Calculated properties

When ilmenite-type LiAsO3 (space group R-3, rhombohedral) (biaxially strained by -0.8% in the (0001) plane) is calculated with DFT (PBEsol), the static dielectric constant is 10.

When ScCu2GaO4 (space group P-3m1, trigonal) (uniaxially strained by -0.8% along [0001]) is calculated with DFT (PBEsol), the static dielectric constant is 12.

When ScInAl2N4 (space group P3m1, trigonal) (under 1.5 GPa) is calculated with r2SCAN meta-GGA, the static dielectric constant is 11.

When chalcopyrite AgGaS2 (under 1 GPa) is calculated with DFT (PBEsol) (remark: doubtful), the static dielectric constant is 10. Experiment gives AgGaS2 (chalcopyrite, I-42d) at ambient pressure a static permittivity of 8.37.